First-principles data

* Ir3Rh(0001) surface [P63/mmc, hexagonal], 11.0 Å film: r²SCAN+rVV10 N(E) within ~0.2 eV of EF 1.329 states/eV per atom
* Ba3TcO6 [C2/m, monoclinic]: MACE-MPA-0 (machine-learned potential) minimum optical phonon frequency ω_min at the Γ point (imaginary modes negative) 59.96 cm-1
* Sc7TiMo2Al6 [C2, monoclinic]: DFT (r2SCAN) (remark: doubtful: it includes the strain energy of another functional's geometry) ΔE_mix vs. I4/mmm Sc4MoAl3 and I4/mmm Ti4MoAl3 -8.005 meV/atom
* ZrCoC [P-62m, hexagonal], neutral C_i defect, 27-atom cell, from the pure elements: DFT (r2SCAN) E_f 0.2 eV